Calculated properties

[DFT (r2SCAN)] hexagonal CoZrGe (No. 189): density = 7.88 g/cm³, E_hull (compound itself excluded from the hull) = 12 meV atom⁻¹, cohesive energy = 5.44 eV/atom, density of states at the Fermi level = 0.37 per eV per atom
[r2SCAN+U] monoclinic Mo2BiLu3O12 (No. 5): density = 8.12 g/cm³, E_hull (compound itself excluded from the hull) = 8 meV atom⁻¹
[DFT (r2SCAN)] hexagonal SnTiHf2C2 (No. 194): density = 10.17 g/cm³, E_hull (compound itself excluded from the hull) = 50 meV atom⁻¹, cohesive energy = 6.86 eV/atom, density of states at the Fermi level = 0.25 per eV per atom
[r2SCAN+U] orthorhombic PtNiO2 (No. 53): density = 9.94 g/cm³, E_hull (compound itself excluded from the hull) = 59 meV atom⁻¹
[r2SCAN+rVV10] baddeleyite-type NbON (P21/c): density = 6.39 g/cm³, E_hull (compound itself excluded from the hull) = -77 meV atom⁻¹, cohesive energy = 6.86 eV/atom
[DFT (r2SCAN)] trigonal Sn2Bi2Se5 (No. 164): density = 6.68 g/cm³, E_hull (compound itself excluded from the hull) = 20 meV atom⁻¹, cohesive energy = 3.06 eV/atom; vs experiment: Sn2Bi2Se5 (orthorhombic): density 6.7046 g/cm³ (calculated from X-ray cell)
[DFT (r2SCAN)] Co3Mn3Ge2Te4 (P-6m2): density = 6.62 g/cm³, E_hull (compound itself excluded from the hull) = 135 meV atom⁻¹, cohesive energy = 3.62 eV/atom, density of states at the Fermi level = 0.58 per eV per atom
[r2SCAN+U] CuSeO3 (Pnma): density = 4.24 g/cm³, E_hull (compound itself excluded from the hull) = 21 meV atom⁻¹
[DFT (r2SCAN)] hexagonal MoP: density = 7.31 g/cm³, E_hull (compound itself excluded from the hull) = -114 meV atom⁻¹, cohesive energy = 5.21 eV/atom, density of states at the Fermi level = 0.37 per eV per atom; vs experiment: density 7.34 g/cm³
[DFT (r2SCAN)] monoclinic WScMgLiN4 (No. 7): density = 5.35 g/cm³, E_hull (compound itself excluded from the hull) = 32 meV atom⁻¹, cohesive energy = 5.52 eV/atom
[DFT (r2SCAN)] tetragonal GaHg2Mg5 (No. 140): density = 5.98 g/cm³, E_hull (compound itself excluded from the hull) = 20 meV atom⁻¹, cohesive energy = 1.73 eV/atom, density of states at the Fermi level = 0.34 per eV per atom
[DFT (r2SCAN)] tetragonal ThPt2S4 (No. 88): density = 8.77 g/cm³, E_hull (compound itself excluded from the hull) = 70 meV atom⁻¹, cohesive energy = 5.39 eV/atom
[DFT (r2SCAN)] trigonal Al3Mg (No. 156): density = 2.43 g/cm³, E_hull (compound itself excluded from the hull) = 46 meV atom⁻¹, cohesive energy = 3.08 eV/atom, density of states at the Fermi level = 0.35 per eV per atom
[r2SCAN+rVV10] triclinic CuS2C2N2 (No. 2): density = 2.56 g/cm³, E_hull (compound itself excluded from the hull) = 341 meV atom⁻¹, cohesive energy = 4.80 eV/atom; vs experiment: density 2.356 g/cm³
[DFT (r2SCAN)] monoclinic Na4B5C5 (No. 12): density = 2.41 g/cm³, E_hull (compound itself excluded from the hull) = 46 meV atom⁻¹, cohesive energy = 5.34 eV/atom, density of states at the Fermi level = 0.19 per eV per atom
[DFT (r2SCAN)] rhombohedral InLuSe2 (No. 166): density = 6.76 g/cm³, cohesive energy = 4.38 eV/atom
[r2SCAN+rVV10] hexagonal BeLiP (No. 186): density = 2.09 g/cm³, E_hull (compound itself excluded from the hull) = 73 meV atom⁻¹, cohesive energy = 3.61 eV/atom; vs experiment: BeLiP (anti-PbFCl type, P4/nmm): density 1.98 g/cm³
[r2SCAN+rVV10] tetragonal Zn2HgMg2Se5 (No. 119): density = 5.13 g/cm³, E_hull (compound itself excluded from the hull) = 27 meV atom⁻¹, cohesive energy = 3.06 eV/atom
[r2SCAN+rVV10] tetragonal NbAuCu2Te4 (No. 111): density = 7.13 g/cm³, E_hull (compound itself excluded from the hull) = -7 meV atom⁻¹, cohesive energy = 3.92 eV/atom
[DFT (r2SCAN)] orthorhombic Re2KCs3N6 (No. 39): density = 5.35 g/cm³, E_hull (compound itself excluded from the hull) = 9 meV atom⁻¹, cohesive energy = 4.37 eV/atom
[DFT (r2SCAN)] tetragonal Al5Ga4Ni (No. 123): density = 5.07 g/cm³, E_hull (compound itself excluded from the hull) = 129 meV atom⁻¹, cohesive energy = 3.44 eV/atom, density of states at the Fermi level = 0.36 per eV per atom
[r2SCAN+rVV10] cubic IrAsTe (No. 198): density = 11.09 g/cm³, E_hull (compound itself excluded from the hull) = -64 meV atom⁻¹, cohesive energy = 4.87 eV/atom; vs experiment: IrAsTe (pyrite-type derivative): density 11.19 g/cm³ (298 K, X-ray density)
[DFT (r2SCAN)] hexagonal TiP (No. 194): density = 4.23 g/cm³, E_hull (compound itself excluded from the hull) = -178 meV atom⁻¹, cohesive energy = 5.35 eV/atom, density of states at the Fermi level = 0.39 per eV per atom; vs experiment: density 4.08 g/cm³ (hexagonal, 298 K)
[DFT (r2SCAN)] hexagonal TaLuN2 (No. 194): density = 13.80 g/cm³, E_hull (compound itself excluded from the hull) = -13 meV atom⁻¹, cohesive energy = 7.19 eV/atom, density of states at the Fermi level = 0.01 per eV per atom